{"formula": "MgHf3O4", "sg": "Pm-3m", "xc": "GGA-PBEsol", "minimum optical phonon frequency ω_min at the Γ point (imaginary modes negative) [1/cm]": -330.4}